First-principles data

- Pt12PdIn3 (space group P4/mmm, no. 123), neutral In-site vacancy (VIn) (site 1 of 2), 32-atom supercell, referenced to the pure elements: r2SCAN meta-GGA defect formation energy 2.9 eV
- NiBiTe (space group Pmn2_1, no. 31): DFT (PBEsol) electronic density of states near the Fermi level (within about 0.2 eV) 0.591 states/eV per atom, VRH shear modulus G 36.24 GPa, E_VRH 95.49 GPa, ν_VRH 0.317, longitudinal acoustic velocity (polycrystalline average) 3.741 km s⁻¹, S-wave velocity of the polycrystalline material 1.935 km s⁻¹
- BaNCOI (space group Pnma, no. 62), (001) surface plane, 17.7 Å thin film: HSE12s (remark: doubtful: it includes the strain energy of another functional's geometry) γ_surf 0.3 J/m²
- Ir2Pt, (010) thin film, approximately 12 Å thick, with Co on the outermost Ir sites: TM net spin moment 0.4 μB/atom